Simulation summary

Q: What does DFT-HSE06 give for the germanium-vacancy pair (Ge_{Al}–V_{Al}) in corundum (Al2O3) (charge 0, spin 1, about C1 symmetry, nucleus: Al with 6 O at 1.84 to 1.99 Å, 1.87 Å from the atom with the most spin, mean of 2 alike) (remark: the ground state is unsure; the isotropic part lacks core polarization)?
A: The principal ²⁷Al hyperfine coupling of smallest magnitude is -8.49 MHz, the aluminum-27 A-tensor principal value ranked second by magnitude is -10.3 MHz and the largest-magnitude principal value of the ²⁷Al hyperfine tensor is -10.6 MHz.

Task: estimate the DFT-HSE06 result for a nitrogen self-interstitial (N_{i}) in wurtzite AlN (charge 0, spin 1/2, about Cs symmetry, nucleus: Al with 4 N at 1.84 to 1.88 Å, 2.56 Å from the atom with the most spin, mean of 2 alike) (remark: the isotropic part lacks core polarization).
Answer: principal ²⁷Al hyperfine coupling of smallest magnitude 51.6 MHz, aluminum-27 A-tensor principal value ranked second by magnitude 52.0 MHz and largest-magnitude principal value of the ²⁷Al hyperfine tensor 73.8 MHz